DFT results

a single magnesium adatom at an A-type step, with its square microfacet, on Ag(111) was studied in RPBE, where its energy at the step's foot relative to the terrace equals -0.464 eV. a single silver adatom at an A-type step, with its square microfacet, on Hf(0001) was studied in r2SCAN+rVV10 (remark: the slab's magnetism may be an artefact), where its energy at the step's foot relative to the terrace equals -0.452 eV. a single Au adatom at a B step (with a triangular microfacet) of Os(0001) was studied in DFT (PBEsol), where its energy at the step's foot relative to the terrace equals -0.581 eV. Within RPBE, a single Zn adatom at a close-packed step of Ni(100) is found to have an energy at the step's foot relative to the terrace of -0.316 eV. Within DFT (PBEsol), a single Pt adatom at a close-packed step of Ir(100) is found to have an energy at the step's foot relative to the terrace of -0.342 eV. a single Pd adatom at an A step (with a square microfacet) of Rh(111) was studied in RPBE, where its energy at the step's foot relative to the terrace equals -0.704 eV.